1. Zn4SSe3 in No. 38: HSE calculated band gap 2.51 eV